Formula	Space group	Case	Theory	Result
ZrVS4	P-6m2, no. 187	-	vdW-DF	largest single-site spin moment (m_max) 1.144 Bohr magnetons
ordered SnS1.5Se0.5	-	sheet, +6% uniaxial strain along a shortest lattice vector	DFT (r2SCAN)	lateral strain ε_lat (in-plane) -1.532 %